LDA run on CdHgSSe (112̄0) surface (space group R3m), 6.4 Å thick finished: VBM depth below vacuum = 5.8 eV